First-principles data

Within PBEsol, ZrO2 (polar orthorhombic Pca2₁) doped with Pb on 9.38% of the cation sublattice and charge-balanced by vacancies on 4.69% of O sites (stress-free, one quasi-random Zr29Pb3O61 cell, single domain, axis 1 the long one and 3 along the polarization as counted from fluorite) (remark: not checked against measurements) is found to have an elastic constant C44 of 68 GPa, an elastic constant C55 of 62 GPa and an elastic constant C66 of 80 GPa.
Within r²SCAN+SOC, Sc6Pb5 intermetallic (Ibam) (r2SCAN structure, axes c < a < b) is found to have a ballistic conductance per area (across the (111) plane) of 0.118 ×10¹⁵ S/m².
the Si(OH)2⁺ + F + 2e⁻ channel in electron ionization of gaseous SiF(OH)2 was studied in ωB97M-V//ωB97X-D3(BJ) (remark: not checked against measurements), where its thermochemical threshold energy at 0 K equals 13.49 eV.
the electron-induced dipolar dissociation of gaseous AlFI into I⁻ and AlF⁺ was studied in CCSD(T)//ωB97X-D3(BJ) (remark: not checked against measurements), where its thermochemical threshold energy at 0 K equals 8.10 eV.
Within rev-vdW-DF2, PF3 adsorbed on Ru(0001) precovered with 5.9 CO per nm² (1.02 nm² cell) (remark: this method missed its lab check on clean surfaces) is found to have an adsorption energy (negative if bound) of -1.74 eV and a change in adsorption energy from the clean surface (positive if weaker) of 0.07 eV.
Within transition-state theory on ωB97M-V//PBE0-D3(BJ), the gas-phase reaction Y(NEt2)3 → YH(NEt2)2 + EtN=CHMe (remark: not checked against measurements; the saddle lies below the separated products) is found to have a log10 of the high-pressure rate constant in s⁻¹ (200 °C) of 1.0, a log10 of the high-pressure rate constant in s⁻¹ (300 °C) of 4.6 and a log10 of the high-pressure rate constant in s⁻¹ (400 °C) of 6.5.
Within RPBE//rev-vdW-DF2, Al(N(CH3)3) adsorbed on Rh(111) (remark: the same calculation in rev-vdW-DF2 missed its lab check) is found to have a formation energy (against Al(s), CH4(g), NH3(g) and H2(g)) of 1.41 eV.
a free-standing HfO2 slab (parent phase: polar orthorhombic Pca21, orientation: (100), cation layers: 5) (polar axis c, bare) was studied in r²SCAN+rVV10 (remark: not checked against measurements), where its surface stress along the cell's 5.01 Å edge (positive if tensile) equals 1.23 N/m, its surface stress perpendicular to the cell's 5.01 Å edge (positive if tensile) equals 1.06 N/m and its magnitude of the shear surface stress along the cell's 5.01 Å edge equals 0.02 N/m.
Within HSE06 on r²SCAN geometries, an O atom (bonded to 2 Ga and 1 Zn; to 1 In, 2 Ga and 1 Zn without the defect; 2.64 Å from the defect) at interstitial H (charge -1; as a hydroxyl; nearest metals Ga at 2.5 Å, Ga at 2.6 Å, Zn at 2.6 Å, In at 2.7 Å and Ga at 2.8 Å) in a-InGaZnO4 obtained at a quenching rate of 270 K ps⁻¹ (remark: such values missed their lab check; a learned potential made the glass; it may ionize in a larger cell; metals trap two of the electrons, and in HSE06 such forms are almost never as stable as charge +1; includes a lasting rearrangement of the glass) is found to have a quadrupole coupling C_Q of ¹⁷O of 3.39 MHz.
Within PBE0-D3(BJ)/SMD//B3LYP-D4, the wet-etch reaction in which HF2⁻(aq) breaks the Si-Si bond of silicon native oxide modeled as a SiH(OSiH3)(SiH3)-SiH3 cluster (3 further explicit waters, etchant at 1 mol/L, associative path) (remark: this method missed its lab check) is found to have a Gibbs energy of the reactant complex relative to the separated reactants (25 °C) of 35.5 kJ/mol, a Gibbs energy of the first intermediate relative to the separated reactants (adduct, 25 °C) of 41.9 kJ/mol, a Gibbs energy of the second transition state relative to the separated reactants (Si-Si breaks, 25 °C) of 77.5 kJ/mol, a Gibbs energy of the second intermediate relative to the separated reactants (with the bond broken and a new group on the center, 25 °C) of 76.6 kJ/mol, a Gibbs energy of the third transition state relative to the separated reactants (2 H transfers, 25 °C) of 80.2 kJ/mol and a Gibbs energy of the product complex relative to the separated reactants (25 °C) of -66.3 kJ/mol.
A Ga atom (bonded to 4 O; 3.54 Å from the defect) at an O vacancy (charge +2; the missing O was bonded to 2 In and 1 Ga; nearest metals In at 2.3 Å, In at 2.4 Å, Ga at 2.6 Å, Zn at 3.4 Å and Ga at 3.5 Å) in amorphous InGaZnO_x (In/Ga/Zn molar ratio 3/1/2) was studied in LAK on r²SCAN geometries (remark: such values missed their lab check; a learned potential made the glass), where its quadrupole coupling C_Q of ⁷¹Ga equals 10.5 MHz.
Within scalar-relativistic PBE0, an isolated pair of neutral P and Au atoms (lowest electronic state found, relative to the separate atoms) (remark: not checked against measurements) is found to have an interaction energy (0.25 Å apart) of 10944.5 eV, an interaction energy (0.3 Å apart) of 7005.3 eV, an interaction energy (0.35 Å apart) of 4710.3 eV, an interaction energy (0.4 Å apart) of 3275.4 eV, an interaction energy (0.45 Å apart) of 2323.5 eV and an interaction energy (0.5 Å apart) of 1680.1 eV.
Within optB88-vdW//PBE0-D3(BJ), the gas-phase reaction AlH2(CH3CH(CH3)O) → AlH(CH3CH(CH3)O) + H (remark: not checked against measurements) is found to have a reaction enthalpy at 298 K of 343.2 kJ/mol.
rutile TiO2 with 1 Ge for Ti in 16 formula units (stress-free, space group Fmmm, the ideal rutile cell's axes a ≤ b) was studied in LDA (remark: not checked against measurements), where its lattice constant a equals 4.543 Å, its lattice constant b equals 4.543 Å, its lattice constant c equals 2.918 Å, its volume per formula unit equals 30.11 Å³ and its largest deviation of a cell angle from 90° equals 0.1 degrees.
hydrogen interstitial defect in amorphous In-Ga-Zn oxide of metal composition In:Ga:Zn = 2:1:2 (161-atom sample no. 7, Fermi level at the conduction band minimum, against ½H2) was studied in HSE06 (relaxed in HSE06) (remark: a learned potential made the glass; the activation energy is too high, to judge by measurements), where its lowest formation energy plus long-range migration barrier (charge +1) equals 0.08 eV.
the ligand exchange reaction [PtCl4(OH)2]²⁻ + Cl⁻ + H⁺ → [PtCl5(OH)]²⁻ + H2O in water was studied in r²SCAN-D4/SMD//B3LYP-D4 with 12 explicit outer waters (remark: not checked against measurements, and ωB97M-V/SMD's mean absolute error on binding constants is 1.8 log units), where its log10 of the equilibrium constant at 25 °C equals 0.7.
the gas-phase dissociation MoCpH(CO) → MoCpH + CO was studied in PBE0-D3(BJ)//ωB97X-D3(BJ) (remark: not checked against measurements; a ground state's spin is unsure), where its bond dissociation energy at 0 K equals 1.94 eV.
Within r²SCAN+rVV10, a vacuum-separated ZrO2 (-111) slab containing 5 cation layers and constructed from the monoclinic structure (space group P21/c) (with 1 HCl taken up on each face per 44 Å² cell) (remark: not checked against measurements) is found to have a mean cation Bader charge in cation layer 1 (counted from the surface, mean of both faces) of 2.66 e, a mean cation Bader charge in cation layer 2 (counted from the surface, mean of both faces) of 2.68 e and a mean cation Bader charge in cation layer 3 (counted from the surface, mean of both faces) of 2.67 e.
Within r²SCAN ΔSCF on r²SCAN+rVV10 geometries, an Al atom (in AlClH2N; bonded to N and Cl, and to 3 N of the surface) of the adsorbed product of the step N-AlMeCl* + NH3 → N-AlCl(NH2)* + CH4 (earlier: AlMe2Cl monomer binds at N-H and loses Me as CH4) on β-Si3N4(0001) slab terminated by 6.0 NH2 and 6.0 NH per square nanometer of surface (coverage 0.67 per nm²) (remark: its lab check passed, but had no case like this; its calibration, in a metal, may not carry over; the product may have lower forms) is found to have a core-level Al 2p3/2 binding energy (from the vacuum level of the adsorbate-free surface, calibrated to one measured line) of 77.61 eV.
Within PBE0-D3(BJ) on r²SCAN+rVV10 geometries, the reaction Si-H + H2 → Si-H + H2 of one molecule with one Si-H bond in amorphous Si40C44H60 (SiC:H, [H] = 42 at.%) (at one 1.5 Å bond picked for a low product, with the attacked Si bonded to 1 H and 3 C, and the leaving H to 1 Si) (remark: the glass is a bond-switching model) is found to have a theoretical gap of the cell at Γ (before the molecule comes) of 4.32 eV, a theoretical gap of the cell at Γ (with the molecule beside it, before it reacts) of 4.33 eV, a theoretical gap of the cell at Γ (at the transition state) of 4.33 eV and a theoretical gap of the cell at Γ (in the product) of 4.32 eV.
O_i in alpha-quartz silica (P3221) (charge 0) was studied in r²SCAN (remark: such values missed their lab check), where its initial-state O 1s binding-energy shift from the perfect crystal (one atom 3.0 Å from the defect's centre, the highest in value of 3 sorts there) equals 0.20 eV, its initial-state O 1s binding-energy shift from the perfect crystal (one atom 3.1 Å from the defect's centre) equals -0.07 eV, its initial-state O 1s binding-energy shift from the perfect crystal (one atom 3.3 Å from the defect's centre) equals -0.03 eV, its initial-state O 1s binding-energy shift from the perfect crystal (one atom 3.4 Å from the defect's centre) equals -0.04 eV, its initial-state O 1s binding-energy shift from the perfect crystal (one atom 3.5 Å from the defect's centre) equals 0.08 eV and its initial-state O 1s binding-energy shift from the perfect crystal (one atom 3.8 Å from the defect's centre, the lower in value of 2 sorts there) equals -0.11 eV.
an O vacancy holding one H in amorphous In-Sn-Zn oxide (In:Sn:Zn = 3:1:2) (charge -1, with H bonded to Zn at 1.69 Å, In at 1.91 Å, and 2.44 Å from the nearest O) was studied in r²SCAN (remark: a learned potential made the glass; this method's wavenumbers just missed their lab check), where its highest harmonic wavenumber of H equals 1418 cm-1 and its Bader charge of H equals -0.47 e.
Within LDA, a 3-layer stack of WS2 in AbA CaC AbA stacking (sites lettered from the bottom, anions in capitals) (remark: not checked against measurements) is found to have a valence band maximum relative to the vacuum above of -5.401 eV and a conduction band minimum relative to the vacuum above of -4.285 eV.
Within transition-state theory on PBE0-D3(BJ), the gas-phase reaction La(iPr-fmd)3 + H2O → La(OH)(iPr-fmd)2 + HiPr-fmd (iPr-fmd: N,N'-diisopropylformamidinato) (remark: not checked against measurements; the saddle lies below the separated products; the reactants first form a complex; the barrier from the reactants' complex may be much higher; at the collision or kT/h limit) is found to have a log10 of the rate per molecule in s⁻¹ under 100 Pa of the co-reactant (300 °C) of 6.9.
Within r²SCAN-D4//PBE0-D3(BJ), the gas-phase reaction ScF → Sc + F (remark: not checked against measurements; a ground state's spin is unsure) is found to have a bond dissociation enthalpy at 298 K of 632.5 kJ/mol.
the gas-phase dissociative electron attachment e⁻ + IrMeCl3 → IrCl3⁻ + CH3 was studied in ωB97M-V//ωB97X-D3(BJ) (remark: not checked against measurements; a ground state's spin is unsure), where its thermochemical threshold energy at 0 K equals -1.32 eV.
Within HSE06, V_Hf in zircon-type hafnium silicate (net spin 0 μB at charge 0 and 1 μB at charge -1) (remark: a lower electronic state was found; one charge is never the lowest (negative U); such values missed their lab check) is found to have a relaxation energy (charge 0, from the geometry of charge -1) of 2.78 eV and a relaxation energy (charge -1, from the geometry of charge 0) of 4.58 eV.
stepped Ir(211) with one Ir atom at a depth of 4.6 Å replaced by Si was studied in r²SCAN+rVV10 on rescaled rev-vdW-DF2 geometries (remark: the same calculation in rev-vdW-DF2 missed its lab check on pure metals), where its substitution energy (Si taken from solid Si, Ir returned to solid Ir) equals -0.29 eV.
CCCC adsorption on Si-terminated MnP-type RhSi(011), axes ordered b < a < c was studied in rev-vdW-DF2 (remark: this method missed its lab check), where its formation energy (against CH4(g) and H2(g)) equals 8.19 eV.
Within ωB97M-V//ωB97X-D3(BJ), the gas-phase dissociative ionization e⁻ + SiPhCl2 → SiPhCl + Cl⁺ + 2 e⁻ (remark: not checked against measurements) is found to have a thermochemical threshold energy at 0 K of 16.12 eV.
the a fault with a vector of about [0.6 -0.7 0.5], which began as the Ir-rich antiphase boundary on (2 1 0) with displacement vector 1/2[1 -1 1] in CsCl-type IrAl was studied in RPBE (remark: not checked against measurements; it slid to another displacement vector as it relaxed), where its antiphase boundary energy (at the chemical potential of elemental Al) equals 2.300 J/m².
a single gas-phase pair of neutral Cl and Cr atoms (lowest electronic state found, head-on collision, by centre-of-mass energy) was studied in scalar-relativistic CCSD(T) (remark: not checked against measurements), where its distance of closest approach (at 1000 eV) equals 0.4711 Å and its distance of closest approach (at 3000 eV) equals 0.3114 Å.